Calculated properties

r2SCAN gives GeO4Ti in P312 (biaxially strained by -0.5% in the (0001) plane) (remark: doubtful) a harmonic average of the effective mass of holes over crystal directions of 2.551 m0. r2SCAN gives C2HfSi in P6_3mc a harmonic average of the effective mass of holes over crystal directions of 1.216 m0. PBEsol+D3 predicts that SrMgSe2 in R-3m has a harmonic average of the effective mass of holes over crystal directions of 0.342 m0, an arithmetic mean of the Voigt and Reuss shear moduli of 33.20 GPa, a VRH-averaged elastic modulus E of 83.20 GPa, a single-crystal elastic constant C11 of 95.73 GPa and a single-crystal elastic constant C12 of 34.60 GPa. PBE gives B4SbP3 in P-43m a harmonic average of the effective mass of holes over crystal directions of 0.292 m0. revTPSS gives SrCaHfPbO6 in F-43m (remark: doubtful) a harmonic average of the effective mass of holes over crystal directions of 1.215 m0. r2SCAN predicts that CsLiO4Te in I-4 has a harmonic average of the effective mass of holes over crystal directions of 2.696 m0. PBE predicts that AlGaP2 in R3m (+2.4% shear deformation between [0001] and [1-100]) (remark: doubtful: the cell may not be fully relaxed) has a harmonic average of the effective mass of holes over crystal directions of 0.284 m0, a strain energy of 1.631 meV atom⁻¹ and a stress in shear of 1.017 GPa. PBE predicts that CrCsF3 in C2/m (remark: doubtful) has a harmonic average of the effective mass of holes over crystal directions of 9.275 m0. r2SCAN predicts that AlBN2 in P-4m2 (remark: doubtful) has a harmonic average of the effective mass of holes over crystal directions of 0.719 m0. LDA gives Hf2S8TiZr in P-42m (at a pressure of 5 GPa) (remark: doubtful) a harmonic average of the effective mass of holes over crystal directions of 0.728 m0. PBE predicts that Ge2O6ScTa in Fm-3m (at a pressure of 4.5 GPa) (remark: doubtful) has a harmonic average of the effective mass of holes over crystal directions of 1.592 m0. PBE gives HfO2 in C2/m (biaxially strained by -0.8% in the (100) plane) (remark: doubtful) a harmonic average of the effective mass of holes over crystal directions of 3.749 m0. PBEsol predicts that MgZnO2 in R3m (at 4 GPa) has a harmonic average of the effective mass of holes over crystal directions of 0.791 m0. AM05 predicts that HfO4Si in P6_3mc (remark: doubtful) has a harmonic average of the effective mass of holes over crystal directions of 2.128 m0. LDA predicts that H4N2SeZn in P2_1 has a harmonic average of the effective mass of holes over crystal directions of 0.529 m0. PBE gives HfTi3O8 in C2/m (+0.75% uniaxial strain along [001]) a harmonic average of the effective mass of holes over crystal directions of 3.240 m0, a strain energy of 0.279 meV atom⁻¹ and a uniaxial stress (+ tensile, − compressive) of 1.096 GPa.